{"compound": "Ge9C", "space_group": "No. 44", "system": "(1 0 0) slab, 5.8-Å-thick slab", "method": "PBEsol", "density of states N(E) averaged over approximately E_F ± 0.2 eV [states/eV per atom]": 0.347}
{"compound": "Ba2Sr2Ca3", "space_group": "No. 166", "system": "neutral Ca_Ba defect, 28-atom host supercell", "method": "r²SCAN", "maximum displacement of a host atom from its unrelaxed position [angstrom]": 0.121}
{"compound": "orthorhombic strontium stannate", "space_group": "No. 62", "system": "(0 0 1) slab, 5.7-Å-thick slab", "method": "r2SCAN+D3(BJ)", "remark": "doubtful: it includes the strain energy of another functional's geometry", "γ_surf [J/m2]": 1.4}
{"compound": "β-YF3-type ytterbium fluoride", "system": "Br_F defect (2-fold site), sublattice concentration 1/24", "method": "PBEsol", "relative change in mean atomic volume [%]": 5.074}